DFT results

[DFT (r2SCAN)] Mn3Pt7 (space group C2/m), -1% uniaxial strain along [010]: longest center-to-vertex distance in the Pt coordination polyhedron = 2.824 Å, ⟨ε⊥⟩ = 0.394 %
[DFT (PBEsol)] Ni3PtCo4 (space group C2/m, monoclinic), -2.25% biaxial strain in the (100) plane: longest center-to-vertex distance in the Pt coordination polyhedron = 2.572 Å, out-of-plane strain ε⊥ for the (100) orientation = 1.412 %
[r2SCAN+rVV10] ZrPtSe3Te (space group Pm, monoclinic), -0.75% uniaxial strain along [001]: longest center-to-vertex distance in the Pt coordination polyhedron = 2.695 Å, ⟨ε⊥⟩ = 0.216 %
[DFT (r2SCAN)] Ni2PdPt2Co3 (space group Pmmm, orthorhombic), +2.4% uniaxial strain along [001]: longest center-to-vertex distance in the Pt coordination polyhedron = 2.725 Å, ⟨ε⊥⟩ = -0.792 %